With HSE06, we obtain for KTlCu$_2$Cl$_4$(010) surface (I222, no. 23) (11.0 Å film) a calculated smallest direct gap of 4.183 eV.
With LDA, we obtain for a neutral Al-on-Hf antisite in HfAlC2 (P4/mmm) (32-atom cell, from the pure elements) (remark: doubtful: it includes the strain energy of another functional's geometry) a formation energy of 2.9 eV.